Calculated properties

CoSb2-type IrN2 by r²SCAN → a 4.854 Å, b 4.914 Å, unit cell dimension c 4.894 Å, density 13.17 g cm⁻³, average nearest-neighbour interatomic distance 1.631 Å, β (conventional cell) 108.0 deg
Ti2Nb2IrCu (P4/mmm, no. 123) by GGA-PBEsol → formation energy per atom -0.24 eV/atom
Zr2TiV6Mn3 (Immm), -0.5% uniaxial strain along [001] by MACE-MPA-0 (machine-learned potential) → elastic strain energy 0.209 meV/atom, uniaxial stress (tension positive) -0.964 GPa
LaSnO (P4/nmm, no. 129) by GGA-PBEsol → formation energy per atom -2.25 eV/atom
Sr4Cd3Ga (Pmm2, no. 25) by r²SCAN → average volume per atom 34.2 Å³ per atom
Al6NAs5 (R3) by GGA-PBEsol → B_0 82 GPa
ScCuSe2 (R-3m, no. 166) by r²SCAN → effective mass of electrons 0.75 mₑ
YCsO2 (P63/mmc) by RS-DDH → calculated smallest valence-to-conduction band gap at the same k-point 3.428 eV, median energy of optical transitions 11.51 eV